Simulation summary

Ni diffusion along the (11-24)[1-100] symmetric tilt grain boundary in hcp Ru by RPBE (remark: the same calculation in r2SCAN missed its lab check) => energy penalty for substitutional occupancy by Ni relative to its most stable state there 0.00 eV, ΔE(Ni_Ru–V_Ru) vs. the lowest-energy Ni configuration there 1.27 eV, relative stability of the Ni interstitial/interstitialcy (energy above the lowest-energy Ni state there) 0.29 eV